| Compound | Symmetry | Case | Functional | Remark | Result |
|---|---|---|---|---|---|
| Sn2Si3Ge5 | Imm2 | +3% uniaxial strain along [010] | GFN1-xTB (tight binding) | - | volume per atom 25.0 Å^3/atom |
| CaCeFe2O6 | R32, #155 | under an applied pressure of 2 GPa | PBE | - | DOS near E_F (about ±0.2 eV) 0.800 states/eV per atom; degree of spin polarisation around E_F -67.96 %; maximum local spin moment 2.493 μ_B |
| HfN4NbTi2 | P2/m, #10 | under +2.25% shear between [100] and [010] | PBE | - | DOS near E_F (about ±0.2 eV) 0.436 states/eV per atom; strain energy 2.692 meV/atom; shearing stress 3.703 GPa |
| Cl2F2PbSn | P4mm, #99 | - | PBEsol | - | hole effective mass (harmonic mean over directions) 1.192 m₀ |
| HgMn2SeTe2 | P3m1, #156 | - | SevenNet-l3i5 (machine-learned potential) | not the ground state | incompressibility 41 GPa |
| CuClBr | - | sheet, on the lattice of NiClBr | PBEsol | doubtful | work function φ 6.05 eV |
| BaO6SrZr2 | Pmm2, #25 | - | PBEsol | doubtful | hole effective mass (harmonic mean over directions) 1.319 m₀ |
| SeTeW | P-6m2, #187 | - | rev-vdW-DF2 | - | volume per atom 22.9 Å^3/atom |
| Ba2TiSnO6 | P4/mmm | +1% biaxial strain in the (001) plane | LDA | - | m_e* 0.27 m₀ |
| NaGe2N3 | Cmc21 | -0.75% uniaxial strain along [010] | r²SCAN+D3(BJ)-ATM | - | volume per atom 12.0 Å^3/atom |
| Ba2F8PbSn | P4mm, #99 | - | PET-MAD-S 1.6+D3(BJ) (machine-learned potential) | - | frequency of the lowest Γ-point optical mode (negative values denote imaginary frequencies) 40.41 cm^-1 |
| AlGa2InO6 | P-3m1, #164 | - | rSCAN | - | calculated minimum direct energy gap 2.843 eV |